Calculations on LiOsCl6 (space group R-3m) (P = 1 GPa) with MGGAC (remark: doubtful: the cells may be in different spin or electronic states, so their differences needn't come from the stated change) yield a net magnetic moment μ of 0.38 μB/atom.
Calculations on Fe6GaGe2 (space group P-62m) with DFT (LDA) yield a net magnetic moment μ of 1.19 μB/atom.